Calculated properties

Crystal, Symmetry, System, Theory, Remark, Formation energy [eV/atom]
InAlGa₂O₆, #8, 1/1 superlattice, DFT-PBEsol, -, -2.1
LiSbS3, R3c, -, PET-OMat-S (machine-learned potential), -, -0.3
LuSbPNF₂, #25, 1/1 superlattice, DFT-PBEsol, doubtful: it includes the strain energy of another functional's geometry, -1.6
Zr2TaTiSi4, Pm, 1 + 1 superlattice, AM05, doubtful: it includes the strain energy of another functional's geometry, -0.9
GaInSSe, -, two-dimensional crystal, PBE+D3(BJ), -, -0.5
NiCoSi₂, #25, -, DFT-PBE, doubtful: it includes the strain energy of another functional's geometry, -0.4
AlGaSbAs, #8, 4/4 superlattice, DFT-PBEsol, -, -0.2
Pd4SnPbGe2, P21, 2 + 2 superlattice, DFT (LDA), -, -0.5
gadolinium scandium oxide, #164, 2/2 superlattice, DFT-PBE, -, -3.3
LaYH2O4, P-1, 2 + 2 superlattice, MACE-MPA-0 (machine-learned potential), -, -2.8
KSnSb, P63mc, -, DFT-PBEsol, -, -0.3
CaAl2Si2-type Cd₂BaAs₂, #164, -, DFT (LDA), doubtful: it includes the strain energy of another functional's geometry, -0.7
Al₂AsSb, #160, -, PET-OMAD-S (machine-learned potential), -, -0.2
GaAlIn₂Sb₄, #160, 1/1 superlattice, r2SCAN+D4, doubtful: it includes the strain energy of another functional's geometry, -0.2
PdPtTe₄, #10, -, DFT-PBE, doubtful: it includes the strain energy of another functional's geometry, -0.4
tantalum disulphide, -, two-dimensional crystal, r2SCAN+rVV10, doubtful: it includes the strain energy of another functional's geometry, -1.2
Mg6O4SeS, P-3m1, 1 + 1 superlattice, DFT-PBE, doubtful: it includes the strain energy of another functional's geometry, -2.0
GaCuSeS, #24, 1/1 superlattice, PET-OMAD-S (machine-learned potential), -, -0.5
SnInAgAu, #25, 1/1 superlattice, DFT-PBEsol, -, -0.1
VLi₂Se₂, #42, -, DFT-PBEsol, -, -0.7
IrAlMo₆, #115, 2/2 superlattice, DFT (r2SCAN), -, -0.2
AlGaSc₂O₆, #146, -, SevenNet-0 (machine-learned potential), -, -3.0
In₂NaSr, #225, -, PET-OMat-S (machine-learned potential), -, -0.3